Computed values

* rhombohedral As2SSe2 (R-3m): rVV10 lowest optical-branch frequency at the BZ center (negative for an imaginary mode) 42.67 cm^-1
* monoclinic ordered Pd5Zn0.5Cd0.5 (C2/m): DFT (r2SCAN) lowest optical-branch frequency at the BZ center (negative for an imaginary mode) 86.05 cm^-1
* Ta2NbAu (P4/mmm): hybrid DFT (HSE06) lowest optical-branch frequency at the BZ center (negative for an imaginary mode) 104.3 cm^-1
* tetragonal RbAgSe (P4/nmm): DFT-PBEsol lowest optical-branch frequency at the BZ center (negative for an imaginary mode) 32.63 cm^-1
* orthorhombic Ga3AlPAs3 (Pmm2), -1.5% equibiaxial strain in (001): DFT-PBEsol lowest optical-branch frequency at the BZ center (negative for an imaginary mode) 65.68 cm^-1
* rhombohedral In3Al2N2P3 (R3m), +2.4% axial strain along [1-100] at fixed cross-section: PET-OMAD-S (machine-learned potential) lowest optical-branch frequency at the BZ center (negative for an imaginary mode) 38.69 cm^-1
* rhombohedral Y2SnS (R-3m), same cell size and shape as Y2GeS: HSEsol lowest optical-branch frequency at the BZ center (negative for an imaginary mode) 147.7 cm^-1
* tetragonal Na2AgAsO4 (I-4): MACE-MPA-0 (machine-learned potential) lowest optical-branch frequency at the BZ center (negative for an imaginary mode) -50.46 cm^-1
* wurtzite beryllium oxide, at 6 GPa: DFT-PBEsol lowest optical-branch frequency at the BZ center (negative for an imaginary mode) 324.2 cm^-1, Tr(κ_L)/3 at room temperature 423.5 W/m-K, in-plane (⊥ c) lattice thermal conductivity at room temperature 423.7 W/m-K, κ_ph ∥ c at room temperature 423.1 W/m-K, lattice thermal conductivity (κ_xx + κ_yy + κ_zz)/3 at room temperature with one isotope per element 432.3 W/m-K [experiment: BeO (P63mc) at ambient pressure: thermal conductivity 2.5 W/(cm K) (approximate), thermal conductivity 240 W/(m K) (298 K); BeO (bromellite, P63mc) at ambient pressure: thermal conductivity 370 W/(m K) (in the basal plane)]
* tetragonal ordered Ba0.25Ca0.75S (P4/mmm): hybrid DFT (HSE06) lowest optical-branch frequency at the BZ center (negative for an imaginary mode) 62.20 cm^-1
* trigonal ZrGe2O6 (P-31m): DFT (LDA) lowest optical-branch frequency at the BZ center (negative for an imaginary mode) 179.4 cm^-1
* trigonal PtCuAl (P-3m1): SevenNet-0 (machine-learned potential) lowest optical-branch frequency at the BZ center (negative for an imaginary mode) 42.16 cm^-1
* monoclinic Ag3As11 (Cm): PET-OMat-S (machine-learned potential) lowest optical-branch frequency at the BZ center (negative for an imaginary mode) 36.95 cm^-1
* SnGe6Si (P3m1), at 1 GPa: DFT (r2SCAN) lowest optical-branch frequency at the BZ center (negative for an imaginary mode) 45.14 cm^-1
* tetragonal Rb2KTcO4 (I-4), at 7.5 GPa: DFT (r2SCAN) lowest optical-branch frequency at the BZ center (negative for an imaginary mode) 84.02 cm^-1, average high-frequency dielectric constant 3.371, isotropically averaged refractive index n(λ → ∞) 1.836
* monoclinic ordered CdS0.8Se0.2 (Cm), uniaxial strain ε = +4.5% along [010]: DFT-PBEsol lowest optical-branch frequency at the BZ center (negative for an imaginary mode) 42.89 cm^-1